First-principles data

We ran DFT-PBE on Sn₂CuNi (P-3m1, no. 164) (fixed AuCuSn₂ cell) and found that its density of states within about 0.2 eV of the Fermi energy is 0.573 states/eV per atom and its ⟨vF⟩ is 6.627 10⁵ m/s.